Calculated properties

At the HSEsol+SOC level, Ga incorporated on the In sublattice (site 1 of 4) in a sheet of ordered InSe0.75S0.25 (12.5% Ga doping) shows a conduction band minimum below the vacuum level of 4.26 eV.